formula & symmetry & case & functional & surface energy per unit area [J/m^2] \\
\hline
orthorhombic Cs2Te2(010) & Pbam, #55 & Cs termination above Te & r2SCAN+rVV10 & 0.22 \\
orthorhombic CsTaB2O6(110) & Pmn2_1, #31 & BO2 termination above 2 O & DFT-r2SCAN & 0.86 \\
LuPd2Si2 & I4/mmm & (101) surface, ending in half a plane of Lu over Pd & DFT-r2SCAN & 1.64 \\
cubic Y3AlN(111) & Pm-3m, #221 & half a plane of N termination above Y3Al & DFT-r2SCAN & 1.56 \\